DFT results

HSE06 + spin-orbit coupling gives CB electrons in NaCl3 (space group Pnma) a highest power factor over relaxation time (300 K) of 16 ×10¹⁰ W/(m K² s), a highest power factor over relaxation time (600 K) of 18 ×10¹⁰ W/(m K² s) and a highest power factor over relaxation time (900 K) of 17 ×10¹⁰ W/(m K² s).

r2SCAN + spin-orbit coupling gives CB electrons in rock-salt CaTe a highest power factor over relaxation time (300 K) of 11 ×10¹⁰ W/(m K² s), a highest power factor over relaxation time (600 K) of 29 ×10¹⁰ W/(m K² s) and a highest power factor over relaxation time (900 K) of 52 ×10¹⁰ W/(m K² s).

r2SCAN + spin-orbit coupling gives CB electrons in Ga2Ag2Te3S (space group C2) a highest power factor over relaxation time (300 K) of 1.3 ×10¹⁰ W/(m K² s), a highest power factor over relaxation time (600 K) of 5.7 ×10¹⁰ W/(m K² s) and a highest power factor over relaxation time (900 K) of 15 ×10¹⁰ W/(m K² s).

r2SCAN + spin-orbit coupling gives free holes in Ag4CaF6 (space group P1) (remark: The undoped crystal's own electrons and holes change the coefficient by 10 μV/K or more up to 10¹⁸ per cm³ at 600 K and up to 10¹⁹ at 900 K, and the second set's often at heavier doping and lower temperature too. Those values, of which some even have their sign reversed, hang on the gap, and on giving electrons and holes the same relaxation time. r2SCAN usually makes a gap too narrow. HSE06 gives these bands a gap of 2.35 eV; The holes are so heavy that they may hop rather than move in bands, which the calculation assumes) a highest power factor over relaxation time (300 K) of 8.1 ×10¹⁰ W/(m K² s), a highest power factor over relaxation time (600 K) of 7.0 ×10¹⁰ W/(m K² s) and a highest power factor over relaxation time (900 K) of 6.3 ×10¹⁰ W/(m K² s).

HSE06 + spin-orbit coupling predicts that CB electrons in Ta2MgSr3O9 (space group P-3m1) has a highest power factor over relaxation time (300 K) of 7.9 ×10¹⁰ W/(m K² s), a highest power factor over relaxation time (600 K) of 28 ×10¹⁰ W/(m K² s) and a highest power factor over relaxation time (900 K) of 50 ×10¹⁰ W/(m K² s).

r2SCAN + spin-orbit coupling predicts that holes in AuSeO3 (space group P-1) (remark: The undoped crystal's own electrons and holes change the coefficient by 10 μV/K or more up to 10¹⁸ per cm³ at 900 K, and the second set's often at heavier doping and lower temperature too. Those values hang on the gap, and on giving electrons and holes the same relaxation time. r2SCAN usually makes a gap too narrow. HSE06 gives these bands a gap of 2.17 eV) has a highest power factor over relaxation time (300 K) of 11 ×10¹⁰ W/(m K² s), a highest power factor over relaxation time (600 K) of 15 ×10¹⁰ W/(m K² s) and a highest power factor over relaxation time (900 K) of 13 ×10¹⁰ W/(m K² s).

r2SCAN + spin-orbit coupling gives free holes in AgCsBr2 (space group Cmcm) a highest power factor over relaxation time (300 K) of 21 ×10¹⁰ W/(m K² s), a highest power factor over relaxation time (600 K) of 40 ×10¹⁰ W/(m K² s) and a highest power factor over relaxation time (900 K) of 54 ×10¹⁰ W/(m K² s).

r2SCAN + spin-orbit coupling predicts that free holes in InGeSe (space group R-3m) (remark: The undoped crystal's own electrons and holes change the coefficient by 10 μV/K or more up to 10¹⁸ per cm³ at 600 K and up to 10¹⁹ at 900 K, and the second set's often at heavier doping and lower temperature too. Those values hang on the gap, and on giving electrons and holes the same relaxation time. r2SCAN usually makes a gap too narrow. HSE06 gives these bands a gap of 0.72 eV) has a highest power factor over relaxation time (300 K) of 4.9 ×10¹⁰ W/(m K² s), a highest power factor over relaxation time (600 K) of 12 ×10¹⁰ W/(m K² s) and a highest power factor over relaxation time (900 K) of 19 ×10¹⁰ W/(m K² s).

r2SCAN + spin-orbit coupling predicts that free holes in ScP3O9 (space group Cc) (remark: The holes are so heavy that they may hop rather than move in bands, which the calculation assumes) has a highest power factor over relaxation time (300 K) of 8.5 ×10¹⁰ W/(m K² s), a highest power factor over relaxation time (600 K) of 7.9 ×10¹⁰ W/(m K² s) and a highest power factor over relaxation time (900 K) of 7.1 ×10¹⁰ W/(m K² s).

HSE06 + spin-orbit coupling predicts that holes in Cu4TiSe4 (space group I-42m) has a highest power factor over relaxation time (with a coefficient of at least 100 microvolt per K, 300 K) of 16 ×10¹⁰ W/(m K² s).

r2SCAN + spin-orbit coupling gives free holes in chalcopyrite GaAs0.5P0.5 a highest power factor over relaxation time (300 K) of 11 ×10¹⁰ W/(m K² s), a highest power factor over relaxation time (600 K) of 36 ×10¹⁰ W/(m K² s) and a highest power factor over relaxation time (900 K) of 69 ×10¹⁰ W/(m K² s).

r2SCAN + spin-orbit coupling predicts that electrons in MgCrO4 (space group C2/m) (remark: The electrons are so heavy that they may hop rather than move in bands, which the calculation assumes) has a highest power factor over relaxation time (300 K) of 9.1 ×10¹⁰ W/(m K² s), a highest power factor over relaxation time (600 K) of 9.7 ×10¹⁰ W/(m K² s) and a highest power factor over relaxation time (900 K) of 9.5 ×10¹⁰ W/(m K² s).